First-principles data

Compound, Space group, Case, Theory, Remark, Result
4H-NbSe2, P-6m2, "O substituting for Se (site 3 of 4), 1 in 24", r2SCAN+D3(BJ), -, mean density of states in a window of roughly ±0.4 eV centred on EF 0.710 states/eV per atom
ordered CdS₀.₂₅Te₀.₇₅, No. 160, "neutral Cd vacancy (site 3 of 4), 32-atom supercell, referenced to the pure elements", DFT (PBEsol), -, defect formation energy 2.7 eV
TiPtAu(001) slab, No. 129, film 8.5 angstroms in thickness, hybrid DFT (HSE06), doubtful: it includes the strain energy of another functional's geometry, surface energy γ 1.8 J/m²
CaTiP2O8, C2/m, "neutral P vacancy, 36-atom cell", DFT (r2SCAN), -, calculated max. energy gap near EF 1.563 eV; calculated HOMO-LUMO energy gap ΔEHL 1.563 eV
YHf₄Ru₅(110) slab, No. 123, film 4.6 angstroms in thickness, DFT (PBEsol), -, surface energy γ 2.2 J/m²
ScCuGa, No. 62, -, DFT (r2SCAN), -, calculated band gap 0.0 eV
YNiP₂(100) slab, No. 119, film 7.5 angstroms in thickness, r2SCAN+rVV10, -, workfunction 4.0 eV
LaPtPdIn, P-6m2, "Ni substituting for Pt, 1 in 8", BLYP, doubtful: it includes the strain energy of another functional's geometry, substitutional energy 1.3 eV
Cs₂MgZnTl₂F₈, No. 38, -, DFT (LDA), -, ΔHf -3.0 eV/atom
Nb₂Fe, No. 139, -, DFT (r2SCAN), -, average volume per atom 16 Å³/atom
Fe4Co, Fmmm, "(010) surface, 7.9 Å film", HSEsol, -, mean density of states in a window of roughly ±0.2 eV centred on EF 0.428 states/eV per atom; spin polarization near EF -41.17 %; maximum local spin moment 3.189 μ_B
Sn₃TeSeS₂, No. 2, -, TM, -, mean density of states in a window of roughly ±0.4 eV centred on EF 0.350 states/eV per atom